DFT results

When the (11-20) surface of HfTe [P-6m2] (5.5 Å film) is calculated with DFT-LDA, the DOS within ~0.2 eV of E$_F$ is 0.751 states/eV per atom.
When the (100) face of PtNb$_8$ [I4/mmm, no. 139] (9.7 Å slab) is calculated with HSE06 hybrid DFT (remark: doubtful: it includes the strain energy of another functional's geometry), the γ$_{surf}$ is 3.07 J m-2.